DFT-r2SCAN gives a (211) slab of cubic AgMoO₃ (silver molybdenum oxide) in #221 a specific surface energy of 1.01 J/m^2.
DFT-r2SCAN gives the (101) surface of Pt2CuSi in Pnma a work function of 5.04 eV.
HSE06+D3 gives tetragonal Na₂CdSiSe₄ in #82 a computed energy gap of 3.12 eV.
DFT-r2SCAN gives monoclinic AgPtO₃ (silver platinum oxide) in #12 (remark: the magnetic order is undecided) a magnetization M of 0.00 μB/atom.
DFT-r2SCAN predicts that triclinic strontium germanate in #2 has an E_f of -2.50 eV per atom.
DFT-PBEsol gives the (0001) surface of LiZr2TaC2O2 in R-3m a work function of 1.42 eV.
HSEsol predicts that Ag15Cd8ZnGe7BSe32 in P1 has a D_calc of 5.78 g/cm^3 and a formation energy ΔEcp relative to the most competing phases of 32 meV/atom.
DFT-r2SCAN gives triclinic SnTa₂O₆ (tin tantalum oxide) in #2 an E_f of -2.67 eV per atom.
r2SCAN+rVV10 predicts that the (100) tetragonal strontium tungstate surface in #141 has a valence band maximum below the vacuum level of 7.70 eV.
DFT-r2SCAN gives tetragonal MgTa₄C₅ (magnesium tantalum carbide) in #87 an E_f of -0.54 eV per atom.
DFT-r2SCAN gives cubic Sc₁₂Ti₁₂Ta₈C₃₁ (scandium titanium tantalum carbide) in #221 an average volume per atom of 11.3 Å³/atom.
DFT-r2SCAN predicts that hexagonal ScTi₂GeN₂ in #194 has an average volume per atom of 12.3 Å³/atom.
DFT-r2SCAN predicts that tetragonal Sc₄HfSiO₄(AsO₄)₄ in #88 has a magnetization M of 0.00 μB/atom.
r2SCAN+U predicts that Ce7Y2Pt2Pa2O24 in Immm has a modulus of rigidity of 74 GPa and an elastic modulus (E) of 195 GPa.
DFT-r2SCAN predicts that CsSrRu4As4 in P4/mmm has a bulk elastic modulus of 61 GPa.
DFT-r2SCAN gives a (0001) slab of hexagonal Dy₃Co₁₁B₄ (dysprosium cobalt boride) in #191 a r2SCAN molecular adsorption energy of NH₃ of -0.90 eV.
DFT-r2SCAN predicts that tetragonal KCa₁₄B₅N₁₅ in #83 has an E_f of -1.16 eV per atom.
DFT-PBEsol gives Sc2Zr9MoN12 in C2/m a D_calc of 7.07 g/cm^3, a formation energy ΔEcp relative to the most competing phases of 29 meV/atom and a Fermi-level density of states of 0.32 per eV per atom.
DD-RSH-CAM predicts that layered α-lithium aluminate has a computed energy gap of 10.63 eV.
r2SCAN+rVV10 predicts that monoclinic Ag₂S₅ (silver sulfide) in #5 has an average volume per atom of 20.9 Å³/atom.
DFT-HSE06 predicts that Lu3TaV7SiO24 in P1 has a computed direct band gap of 2.60 eV and a D_calc of 5.89 g/cm^3.
DFT-r2SCAN gives hexagonal Mn₂W₃N₅ (manganese tungsten nitride) in #187 a D_calc of 11.96 g/cm^3, a formation energy ΔEcp relative to the most competing phases of 66 meV/atom, a cohesive energy Ec of 5.96 eV per atom and a Fermi-level density of states of 0.17 per eV per atom.
DFT-r2SCAN predicts that the (201) surface of MgZn2F6 in P42/mnm has a specific surface energy of 0.75 J/m^2.
DFT-r2SCAN predicts that copper dissolved at low concentration in rhombohedral Hf₂CN in #166 has a solution energy of Cu relative to its pure element of 1.88 eV, an enthalpy of solution of Cu at saturation of 1.88 eV, a lattice volume change per dissolved copper atom of 0.2 Å3 and an enthalpy of solution at saturation relative to that from the pure element of 0.00 eV.